compound  symmetry  functional  magnetic moment per atom [μB/atom]
NiFe₂Ru  P4/mmm  DFT (LDA)  1.46